DFT results

Calculations on MnIr8 (space group I4/mmm) with DFT-r2SCAN yield a density ρ of 20.87 g/cc, a formation energy with respect to competing phases of 26 meV/atom, a cohesive energy (E_coh) of 6.79 eV atom⁻¹ and a D(EF) of 0.71 per eV per atom.
Calculations on BaCaMg2P2F2 (space group P4/nmm, no. 129) with DFT-r2SCAN yield a density ρ of 3.38 g/cc, a formation energy with respect to competing phases of 56 meV/atom and a cohesive energy (E_coh) of 4.26 eV atom⁻¹.
Calculations on o-P2O5 with DFT-r2SCAN yield a net magnetization of 0.0 μ_B/atom.
With DFT-r2SCAN, we obtain for BiTiNbO6 (space group P1) an E_f of -2.6 eV atom⁻¹.
Calculations on Gd3AlO6 (space group Cmc21, no. 36) with DFT-PBEsol yield a f → unoccupied band transition energy within Hubbard-I of 9.2 eV.
Calculations on USbSe4 (space group C2/m, no. 12) with DFT-r2SCAN yield a largest local moment of 1.39 μB, a volume magnetization μ0M of 0.00 T and a lowest energy among non-FM spin configurations, referenced to FM of -11 meV per magnetic atom.
Calculations on HfZr2N4 (space group Pnma) with DFT-r2SCAN yield an incompressibility of 212 GPa.
Calculations on the (001) face of ThSn2 (space group Cmcm, no. 63) with DFT-r2SCAN yield a surface energy σ of 0.9 J/m2.
Calculations on the (10-12) face of MnFe2Co3 (space group P-3m1, no. 164) (slab: large) with RPBE yield a RPBE adsorption energy of N of -0.94 eV, a RPBE adsorption energy of O of -0.60 eV and a RPBE adsorption energy difference E_ads(N) − E_ads(O) of -0.34 eV.
With DFT-HSE06, we obtain for Mg2NCl (space group R-3m, no. 166) a calculated band gap Eg of 3.7 eV.
With r2SCAN+U+rVV10, we obtain for the (310) face of CuMn2O5 (space group C2/c, no. 15) a surface energy σ of 1.5 J/m2.
With r2SCAN+U, we obtain for MgTi(PO4)2 (space group Pmc21, no. 26) a calculated minimum vertical gap between the valence and conduction bands of 3.03 eV.